First-principles data

compound	space group	case	method	remark	semilocal ionisation energy [eV]	semilocal electron affinity [eV]
InClF2	P-1	(100) face	r2SCAN+rVV10	-	8.75	4.64
Bi2CrV2WO14	P-1	(001) face	r2SCAN+rVV10	-	9.32	7.99
HgInAlS4	I-4	(100) face	r2SCAN+rVV10	a learned potential puts a cut that couldn't be used 0.06 J/m² lower	7.12	4.93
GeNb2MoS6	P6_322	(0001) face, against: TiO2	r²SCAN	-	4.47	3.84